Simulation summary

Formula	Theory	Remark	Result
P21/c Pd7Se2(001) on P4/nmm LaCuOSe(101)	r²SCAN+rVV10	-	minimum interfacial distance 2.15 Å; interface dipole (ID) 0.69 eV
ZrC (100)/monolayer ZrS3 junction	r²SCAN+rVV10 with HSE06 band edges	this method failed a lab check: a barrier's change between two contacts, against spectra	n-type Schottky barrier 0.028 eV; p-type Schottky barrier 1.996 eV